First-principles data

amorphous InGaZnO4 (cooled at 270 K/ps), O atom (bonded to 1 In, 1 Ga and 2 Zn; 3.09 Å from the defect) at an O vacancy (charge +2; the missing O was bonded to 2 In and 1 Zn; nearest metals Zn at 2.0 Å, In at 2.5 Å, In at 2.6 Å, Zn at 2.8 Å and Zn at 3.0 Å) / LAK on r²SCAN geometries (remark: such values missed their lab check; a learned potential made the glass; includes a lasting rearrangement of the glass) / ¹⁷O NMR quadrupolar coupling parameter C_Q 2.08 MHz
amorphous indium gallium zinc oxide with an atomic ratio of In:Ga:Zn = 1:3:2, O atom (bonded to 3 Ga and 1 Zn; 2.55 Å from the defect) at an O vacancy (charge +2; the missing O was bonded to 3 Ga; nearest metals Ga at 2.3 Å, Ga at 2.6 Å, Ga at 2.8 Å, Ga at 2.8 Å and Zn at 2.9 Å) / r²SCAN (remark: such values missed their lab check; a learned potential made the glass) / ¹⁷O NMR quadrupolar coupling parameter C_Q 2.29 MHz / quadrupolar asymmetry 0.76
amorphous In-Zn mixed oxide with a molar In-to-Zn ratio of 1:1, O atom (bonded to 3 In and 1 Zn; 3.90 Å from the defect) at interstitial H (charge -1; as H on metal; nearest metals In at 1.8 Å, In at 2.0 Å, In at 2.9 Å, In at 2.9 Å and In at 3.0 Å) / LAK on r²SCAN geometries (remark: such values missed their lab check; a learned potential made the glass; usually not the lowest form at this charge) / ¹⁷O NMR quadrupolar coupling parameter C_Q 2.61 MHz